DFT results

alpha-TiNBr, uniaxial strain ε = -1.5% along [001] | vdW-DF-C09 (remark: without LO-TO splitting) | top zone-centre optical mode 654 cm^-1
InAl2GaSe6 [Cm] | SevenNet-0 (machine-learned potential) (remark: doubtful: it relaxed to a cell whose proportions differ from the given one's by over 8%; without LO-TO splitting) | top zone-centre optical mode 381 cm^-1